{"formula": "copper molybdenum fluoride (CuMoF6)", "sg": "#147", "xc": "r²SCAN", "remark": "doubtful: it includes the strain energy of another functional's geometry", "relative energy vs. R-3 ordering [meV per atom]": 173.3}
{"formula": "gold silver fluoride (AuAgF6)", "sg": "#147", "xc": "optB88-vdW", "remark": "doubtful: it includes the strain energy of another functional's geometry", "relative energy vs. R-3 ordering [meV per atom]": 80.53}